Q: What does r²SCAN ΔSCF on r²SCAN+rVV10 geometries give for a surface W atom (bonded to 10 W, and to Zn of the adsorbate; level with the adsorbate-free surface's top heavy atom; one of 3 alike) beside reacted ZnEt2 (split into C2H5Zn (on W) and C2H5 (on W)) on uncovered (110) face of tungsten (surface coverage 0.88 nm⁻²) (remark: its lab check passed, but had no case like this; other products may be lower)?
A: The core-level W 4f7/2 binding energy (from the Fermi level, calibrated to one measured line) is 31.08 eV, the core-level W 4f7/2 binding-energy shift (relative to the substrate's own line) is -0.32 eV, the initial-state part of the W 4f7/2 shift (relative to the substrate's own line) is -0.22 eV and the final-state (screening) part of the W 4f7/2 shift (relative to the substrate's own line) is -0.10 eV.

Task: estimate the rev-vdW-DF2 result for the bond scission of adsorbed CH₂CHCCH₂ that gives CH₂CCHCH* and H* on ruthenium (101̄5) (remark: not checked against measurements).
Answer: reaction energy (each species adsorbed separately) -0.35 eV